Calculated properties

When the initial uptake of tricarbonyl(trimethylenemethane)ruthenium after the inhibitor aniline (100 Pa; a full layer wherever it stays) on Cu2O(100) with 5.6 bridging OH per nm² (a model of copper's native oxide) versus amorphous SiO2 with 4.1 OH per nm² (precursor at 10 Pa) is calculated with transition-state theory on optB88-vdW//r2SCAN+rVV10 (no better than guessing on published processes) (remark: r2SCAN+rVV10 missed its lab check on sticking probabilities; first steps on ideal surfaces, not a film's selectivity; one patch of a glass that a learned potential made; the reference surface relaxed to a lower form; the slab has a lower form; this approach missed its lab check on selectivity; uptake on oxidised Cu may be too low), the lg of the uptake rate on surface-oxidised Cu relative to that on SiO₂, at 150 °C is -43.4.